Calculated properties

Q: What does DFT-r2SCAN give for monoclinic Sr2Cu2NpS5 [C2/m]?
A: The bulk modulus is 58 GPa.

Q: What does DFT-r2SCAN give for monoclinic Cu2In2SiS6 [C2]?
A: The net magnetic moment is 0.0 μB per atom.

Task: estimate the DFT-HSE06 result for Ca3AlN3 [P63/m].
Answer: calculated band gap 1.8 eV

Q: What does r2SCAN+rVV10 give for tetragonal MgHfN2 [I41/amd]?
A: The density is 8.65 g/cm³, the energy above competing phases is -158 meV/atom and the cohesive energy is 6.27 eV/atom.

Task: estimate the r2SCAN+rVV10 result for cubic Hf3TlC [Pm-3m].
Answer: net magnetic moment 0.0 μB per atom

Task: estimate the r2SCAN, from the optical spectrum result for La3SbSe2 [C2/m].
Answer: plasma energy of the free electrons 3.49 eV

Task: estimate the r2SCAN+rVV10 result for Th5Sn4 [P63/mcm].
Answer: bulk modulus 82 GPa

Q: What does phonons alone in PBEsol, with the spins held in order, at 300 K give for monoclinic Fe6BP [C2]?
A: The phonon-limited mean free path of electrons at 300 K is 3.4 nm and the phonon-limited resistivity at 300 K is 84.52 μΩ cm.

Q: What does r2SCAN+rVV10 give for Cs3MgH5 [I4/mcm]?
A: The density is 3.34 g/cm³, the energy above competing phases is 1 meV/atom and the cohesive energy is 2.11 eV/atom.

Task: estimate the DFT-r2SCAN result for the (012) surface of Ni7Zn2Ga3 [Fmmm] (no spin).
Answer: surface energy 1.8 J/m²

Q: What does DFT-r2SCAN give for the (001) surface of YV3O9 [P21/m] (remark: perhaps lowered by a distortion)?
A: The surface energy is 0.5 J/m².

In experiments on RuP4 (r, CdP4 type, P21/c), the band gap is 0.38 eV (powder, 300 to 500 K, thermal gap, twice the resistivity activation energy, resistivity vs temperature).
Q: What does DFT-HSE06 give for RuP4 [C2221]?
A: The calculated least direct gap is 1.97 eV.

Q: What does r2SCAN+rVV10 give for the (10-10) surface plane of trigonal SbTe2 [P-3m1]?
A: The surface energy is 0.3 J/m².

Q: What does phonons at Γ and the response to a field (r2SCAN) give for tetragonal ZnInGaTe4 [I-4]?
A: The static permittivity, as AMSET was given it is 11.7 and the polar phonon's effective energy is 22 meV.

Task: estimate the DFT-r2SCAN result for hexagonal Ca4Mg3H14 [P-62m].
Answer: calculated Kane energy of the transition across the least direct gap 0.12 eV

Task: estimate the DFT-r2SCAN result for tetragonal KSrNb2O6 [P4/mmm].
Answer: formation energy -3.0 eV per atom